Simulation summary

At the r2SCAN level, La3BiO6 in P21/c, #14 (temperature: 300) shows a r2SCAN BTE lattice thermal conductivity along c at 300 K of 1.60 W/mK.
According to r²SCAN+rVV10, Y5MgTe4 in I4/m has a ΔHf of -1.20 eV per atom.
According to TASK, Ge2S3 in Pnma, #62 has an excess of the minimum direct energy gap over Eg (DFT, TASK functional) of 0.10 eV.
At the r2SCAN level, H-LaBO3 shows a ΔHf of -3.33 eV per atom.
At the r²SCAN+rVV10 level, MgMnTe2 in P-4m2 shows a magnetization M of 0.00 μB/atom.
At the r2SCAN level, KPtIn6 in P4/mmm, #123 shows a spectral bandwidth of optical hyperbolicity of 0.00 eV, a chroma √(a*² + b*²) of 1, a CIELAB lightness of 83.4, a colour coordinate a* of 0.00, a colour coordinate b* of -1 and a lowest plasma energy Ep over electric-field directions of 3.44 eV.
According to r2SCAN, Mn2Ga3 in P4132, #213 has a highest magnetic moment on any atom of 3.64 μB, a magnetic polarization J of 0.00 T, a modulus of the electron spin polarization P(EF) of 0.00 % and a min(E_non-FM) − EFM of -60 meV per magnetic atom.
According to r2SCAN, Hf2TiO6(3 1 -1) in P21/c, #14 has an IP of 7.06 eV.
According to HSE06, Fe5(PO4)4 in P-1, #2 has a calculated band gap of 0.90 eV.
At the HSE06 level, CdInAlS4 in I-4 (temperature: 300) shows a component of the lattice thermal conductivity tensor along c at 300 K (DFT-HSE06, BTE) of 7.85 W/mK.
According to PBEsol, NdIr3B2 in P6/mmm, #191 has a cell volume per atom of 13.5 Å3/atom.
At the r2SCAN level, U2V2O11 in P21/c shows a shear modulus of 21 GPa and a Young modulus of 55 GPa.